According to r2SCAN, Ti2Si [P-62m] has a magnetic moment of 0.0 μB/atom. According to r2SCAN, Mn2Al3 [P4132] has a shear modulus of 62 GPa and a Young's modulus of 149 GPa. At the AFQMC on cohesion (against r²SCAN) level, trisodium oxybromide antiperovskite shows a correction by AFQMC to the cohesive energy of 0.06 eV per atom. At the r2SCAN level, La4AuIn12 [Im-3m] shows a formation energy of -0.6 eV/atom. According to r2SCAN, Mn3Al2Ge [Pmmm, orthorhombic] has a formation energy of -0.3 eV/atom. According to AFQMC on cohesion (with the RPA's size correction), InSiAs [Imm2, orthorhombic] has a cohesive energy by AFQMC of 3.57 eV per atom and a share of the cohesive energy that comes from correlation of 47.1 %. At the HSE06 level, Nd5Co2O12 [C2/m, monoclinic] shows a formation energy of -2.6 eV/atom. At the GW (G0W0@r²SCAN) level, Cd2Si2Sb3P [C2] shows a calculated band gap of 1.1 eV. According to r2SCAN, orthorhombic calcium ferrate(IV) has a shear modulus of 90.3 GPa and a Young's modulus of 232 GPa. According to r2SCAN, CoSn2 [I4/mcm] has a formation energy of 0.1 eV/atom. At the derived from ABINIT (r²SCAN) and from the RPA on formation and cohesion (on r²SCAN's orbitals) level, NaHfSe2 [R-3m, rhombohedral] shows a disagreement between the RPA's formation energy and the functional's of 0.041 eV per atom. According to r2SCAN, the (112) facet of LaPt2GaSi [P4/nmm, tetragonal] has a work function of 3.8 eV. According to r2SCAN, the (211) facet of Hf4NiGa [P4/mcc, tetragonal] has a surface energy of 1.9 J/m2. According to r2SCAN, VTcGa [I4mm, tetragonal] has a density of 8.66 g/cm³, an energy above competing phases of 18 meV/atom, a cohesive energy of 4.99 eV/atom and a states at Fermi level of 0.32 per eV per atom. At the the RPA on formation and cohesion (on r²SCAN's orbitals) level, ZrNF (zirconium nitride fluoride) [P21/c, monoclinic] (remark: from hcp Zr) shows a formation energy by the RPA of -2.65 eV per atom. At the r2SCAN level, Mn5Ga2Si [I4/mmm, tetragonal] shows a magnetisation μ0M in r2SCAN of 0.76 T.